First-principles data

## 1L-WSe2/1T-TaSe2
r2SCAN+rVV10 with HSE06 band edges results
remark: this method failed a lab check: a barrier's change between two contacts, against spectra
n-type Schottky barrier: 1.468 eV
p-type Schottky barrier: 0.281 eV

## La2BiO2(103) [I4/mmm]/Ta2O5(110) [C2/c]
r2SCAN+rVV10 with HSE06 band edges results
remark: this method failed a lab check: a barrier's change between two metals on one substrate
n-type Schottky barrier: 0.71 eV
p-type Schottky barrier: 3.98 eV